transition state of the gas-phase silylation Cu(P(CH3)3)Cp + SiH4 → Cu(P(CH3)3)(SiH3) + CpH, along the singlet reaction coordinate | ωB97X-D3(BJ) | bond-breaking Cu···C distance: 2.14 angstrom | Mayer bond order of the breaking Cu–C bond: 0.79 | bond-breaking H···Si distance: 2.04 angstrom | Mayer bond order of the breaking H–Si bond: 0.26 | incipient Cu–Si bond distance: 2.33 angstrom | Cu–Si Mayer bond order (forming bond): 0.67
gaseous CuCp(PF3) | PBE0-D3(BJ) | Cu-C bond length (central atom to ligand): 2.163 angstrom | Cu-P bond length (central atom to ligand): 2.044 angstrom | IAO atomic charge at the Cu center: 0.76 e | QTAIM charge on the central Cu: 0.41 e